{"compound": "amorphous InGaZnO4", "system": "O atom (bonded to 2 In, 1 Ga and 1 Zn; 2.37 Å from the defect) at an O vacancy holding one H (charge -1; as H on metal; the missing O was bonded to 1 In, 2 Ga and 1 Zn; nearest metals Ga at 2.0 Å, Zn at 2.0 Å, Ga at 2.2 Å, In at 2.4 Å and Zn at 3.3 Å)", "method": "HSE06 on r2SCAN geometries", "remark": "such values missed their lab check; a learned potential made the glass; it may ionize in a larger cell; metals trap two of the electrons, and in HSE06 such forms are almost never as stable as charge +1", "¹⁷O QCC (C_Q) [MHz]": -5.02}